Simulation summary

| compound | space group | method | result |
|---|---|---|---|
| CaZn₂Al | Cmcm, #63 | r2SCAN | unscreened plasma energy of free electrons 4.88 eV; least unscreened plasma energy over polarisations 3.81 eV; lowest plasmon 12.70 eV; plasmonic quality −ε1/ε2 at 633 nm 0.45; sunlight absorbed by an opaque piece 36 %; daylight through a 10 nm film 20 % |
| Ba6Pt2S | R-3 | r2SCAN | unscreened plasma energy of free electrons 2.09 eV; least unscreened plasma energy over polarisations 2.01 eV; lowest plasmon 8.45 eV; plasmonic quality −ε1/ε2 at 633 nm 0.18; sunlight absorbed by an opaque piece 61 %; daylight through a 10 nm film 71 % |
| Ca₂LaSc | P4mm, #99 | r2SCAN | unscreened plasma energy of free electrons 1.85 eV; lowest plasmon 9.64 eV; plasmonic quality −ε1/ε2 at 633 nm 0.76; sunlight absorbed by an opaque piece 34 %; daylight through a 10 nm film 38 %; width of hyperbolic range 0.00 eV |
| Ni2SiP | Pmmn | r2SCAN | unscreened plasma energy of free electrons 5.90 eV; least unscreened plasma energy over polarisations 5.39 eV; lowest plasmon 20.36 eV; plasmonic quality −ε1/ε2 at 633 nm 0.26; sunlight absorbed by an opaque piece 37 %; daylight through a 10 nm film 32 % |
| LaNi₂GaAs | P4/nmm, #129 | r2SCAN | unscreened plasma energy of free electrons 4.17 eV; least unscreened plasma energy over polarisations 3.39 eV; lowest plasmon 14.48 eV; plasmonic quality −ε1/ε2 at 633 nm 0.00; sunlight absorbed by an opaque piece 45 %; daylight through a 10 nm film 36 % |
| Ca₅ScIn₆ | Immm, #71 | r2SCAN | unscreened plasma energy of free electrons 4.15 eV; least unscreened plasma energy over polarisations 4.01 eV; lowest plasmon 11.45 eV; plasmonic quality −ε1/ε2 at 633 nm 0.39; sunlight absorbed by an opaque piece 36 %; daylight through a 10 nm film 26 % |
| Ni₂RhPt₃ | P4/mmm, #123 | r2SCAN | unscreened plasma energy of free electrons 6.84 eV; least unscreened plasma energy over polarisations 6.02 eV; plasmonic quality −ε1/ε2 at 633 nm 0.75; sunlight absorbed by an opaque piece 25 %; daylight through a 10 nm film 17 %; width of hyperbolic range 0.00 eV |
| TiFe₄Pd | F4̄3m, #216 | r2SCAN | unscreened plasma energy of free electrons 3.17 eV; lowest plasmon 9.22 eV; plasmonic quality −ε1/ε2 at 633 nm 0.23; sunlight absorbed by an opaque piece 37 %; daylight through a 10 nm film 20 %; mean interband ε2 from 800 to 2500 nm 53 |
| ThCr2Si2-type SrCo₂Si₂ | I4/mmm, #139 | r2SCAN | unscreened plasma energy of free electrons 3.69 eV; least unscreened plasma energy over polarisations 3.35 eV; lowest plasmon 15.49 eV; sunlight absorbed by an opaque piece 51 %; daylight through a 10 nm film 34 %; width of hyperbolic range 0.00 eV |
| MgNi₅Ga₄ | P4/mmm, #123 | r2SCAN | unscreened plasma energy of free electrons 6.40 eV; least unscreened plasma energy over polarisations 5.24 eV; lowest plasmon 16.38 eV; plasmonic quality −ε1/ε2 at 633 nm 0.04; sunlight absorbed by an opaque piece 39 %; daylight through a 10 nm film 36 % |
| CaAg₃Zn₂ | Cmcm, #63 | r2SCAN | unscreened plasma energy of free electrons 5.33 eV; least unscreened plasma energy over polarisations 3.85 eV; lowest plasmon 8.81 eV; plasmonic quality −ε1/ε2 at 633 nm 1.0; sunlight absorbed by an opaque piece 26 %; daylight through a 10 nm film 30 % |
| Ca2CuAu6 | P-3m1 | r2SCAN | unscreened plasma energy of free electrons 5.22 eV; least unscreened plasma energy over polarisations 4.69 eV; plasmonic quality −ε1/ε2 at 633 nm 0.96; sunlight absorbed by an opaque piece 31 %; daylight through a 10 nm film 36 %; width of hyperbolic range 0.00 eV |
| Zr₂Ni₂Sn | P4/mbm, #127 | r2SCAN | unscreened plasma energy of free electrons 3.69 eV; least unscreened plasma energy over polarisations 2.44 eV; lowest plasmon 16.18 eV; sunlight absorbed by an opaque piece 42 %; daylight through a 10 nm film 18 %; width of hyperbolic range 0.13 eV |
| PdPt₄Cu₄ | I4/mmm, #139 | r2SCAN | unscreened plasma energy of free electrons 5.54 eV; least unscreened plasma energy over polarisations 5.29 eV; plasmonic quality −ε1/ε2 at 633 nm 0.87; sunlight absorbed by an opaque piece 29 %; daylight through a 10 nm film 26 %; width of hyperbolic range 0.00 eV |
| Ba₃Hg₁₀In | Immm, #71 | r2SCAN | unscreened plasma energy of free electrons 3.03 eV; least unscreened plasma energy over polarisations 2.57 eV; lowest plasmon 6.72 eV; plasmonic quality −ε1/ε2 at 633 nm 0.53; sunlight absorbed by an opaque piece 34 %; daylight through a 10 nm film 25 % |
| Y₄IrAg₃ | P4/mmm, #123 | r2SCAN | unscreened plasma energy of free electrons 5.02 eV; least unscreened plasma energy over polarisations 4.82 eV; lowest plasmon 11.71 eV; plasmonic quality −ε1/ε2 at 633 nm 0.45; sunlight absorbed by an opaque piece 39 %; daylight through a 10 nm film 50 % |
| Hf5Ge4 | P63/mcm | r2SCAN | unscreened plasma energy of free electrons 3.36 eV; least unscreened plasma energy over polarisations 2.63 eV; lowest plasmon 18.57 eV; sunlight absorbed by an opaque piece 47 %; daylight through a 10 nm film 22 %; width of hyperbolic range 0.00 eV |
| NbPdZn₂ | P4/mmm, #123 | r2SCAN | unscreened plasma energy of free electrons 5.35 eV; least unscreened plasma energy over polarisations 4.85 eV; lowest plasmon 16.12 eV; plasmonic quality −ε1/ε2 at 633 nm 0.46; sunlight absorbed by an opaque piece 38 %; daylight through a 10 nm film 37 % |
| Mg₂NiZn₃ | R3̄m, #166 | r2SCAN | unscreened plasma energy of free electrons 5.70 eV; least unscreened plasma energy over polarisations 5.34 eV; lowest plasmon 12.79 eV; plasmonic quality −ε1/ε2 at 633 nm 0.21; sunlight absorbed by an opaque piece 33 %; daylight through a 10 nm film 16 % |
| Pd₅Bi₄ | C2/m, #12 | r2SCAN | unscreened plasma energy of free electrons 4.51 eV; least unscreened plasma energy over polarisations 3.84 eV; lowest plasmon 10.69 eV; plasmonic quality −ε1/ε2 at 633 nm 0.28; sunlight absorbed by an opaque piece 34 %; daylight through a 10 nm film 19 % |
| Zr4Ni | P-1 | r2SCAN | unscreened plasma energy of free electrons 2.31 eV; least unscreened plasma energy over polarisations 1.95 eV; lowest plasmon 16.34 eV; plasmonic quality −ε1/ε2 at 633 nm 0.18; sunlight absorbed by an opaque piece 37 %; daylight through a 10 nm film 19 % |
| Sr₃In₂Si₄ | C2/m, #12 | r2SCAN | unscreened plasma energy of free electrons 1.70 eV; least unscreened plasma energy over polarisations 1.12 eV; lowest plasmon 12.38 eV; sunlight absorbed by an opaque piece 53 %; daylight through a 10 nm film 23 %; width of hyperbolic range 0.00 eV |
| Y3NiPt2Zn3 | P-62m | r2SCAN | unscreened plasma energy of free electrons 4.00 eV; least unscreened plasma energy over polarisations 3.23 eV; lowest plasmon 13.53 eV; plasmonic quality −ε1/ε2 at 633 nm 0.01; sunlight absorbed by an opaque piece 38 %; daylight through a 10 nm film 26 % |
| TiV₅Sn₂ | P4̄m2, #115 | r2SCAN | unscreened plasma energy of free electrons 1.62 eV; lowest plasmon 17.66 eV; sunlight absorbed by an opaque piece 44 %; daylight through a 10 nm film 19 %; mean interband ε2 from 800 to 2500 nm 37 |
| Ni₃Pt | I4/mmm, #139 | r2SCAN | unscreened plasma energy of free electrons 6.34 eV; least unscreened plasma energy over polarisations 6.14 eV; plasmonic quality −ε1/ε2 at 633 nm 0.57; sunlight absorbed by an opaque piece 27 %; daylight through a 10 nm film 17 %; width of hyperbolic range 0.00 eV |
| SrMnCuAs₂ | I4̄m2, #119 | r2SCAN | unscreened plasma energy of free electrons 3.31 eV; least unscreened plasma energy over polarisations 3.05 eV; lowest plasmon 14.73 eV; sunlight absorbed by an opaque piece 62 %; daylight through a 10 nm film 49 %; width of hyperbolic range 0.00 eV |
| Hf3CoNi2Al3 | P-62m | r2SCAN | unscreened plasma energy of free electrons 3.41 eV; least unscreened plasma energy over polarisations 2.00 eV; lowest plasmon 16.96 eV; sunlight absorbed by an opaque piece 44 %; daylight through a 10 nm film 16 %; width of hyperbolic range 0.00 eV |
| MoPt₂Ge₂Si | Pmc2₁, #26 | r2SCAN | unscreened plasma energy of free electrons 3.43 eV; least unscreened plasma energy over polarisations 2.49 eV; lowest plasmon 20.29 eV; sunlight absorbed by an opaque piece 52 %; daylight through a 10 nm film 25 %; width of hyperbolic range 0.00 eV |
| SrNiGeSi₂ | I4mm, #107 | r2SCAN | unscreened plasma energy of free electrons 4.62 eV; least unscreened plasma energy over polarisations 3.55 eV; lowest plasmon 15.46 eV; sunlight absorbed by an opaque piece 42 %; daylight through a 10 nm film 23 %; width of hyperbolic range 0.00 eV |
| Nb2NiRh | P4/mmm | r2SCAN | unscreened plasma energy of free electrons 6.54 eV; least unscreened plasma energy over polarisations 6.46 eV; lowest plasmon 13.47 eV; plasmonic quality −ε1/ε2 at 633 nm 0.39; sunlight absorbed by an opaque piece 32 %; daylight through a 10 nm film 17 % |
| Sc₄IrGa₃ | Pmm2, #25 | r2SCAN | unscreened plasma energy of free electrons 3.24 eV; least unscreened plasma energy over polarisations 1.53 eV; lowest plasmon 13.99 eV; plasmonic quality −ε1/ε2 at 633 nm 0.21; sunlight absorbed by an opaque piece 44 %; daylight through a 10 nm film 33 % |
| Hf₂NiPt | Amm2, #38 | r2SCAN | unscreened plasma energy of free electrons 3.89 eV; least unscreened plasma energy over polarisations 3.52 eV; lowest plasmon 14.92 eV; plasmonic quality −ε1/ε2 at 633 nm 0.13; sunlight absorbed by an opaque piece 42 %; daylight through a 10 nm film 27 % |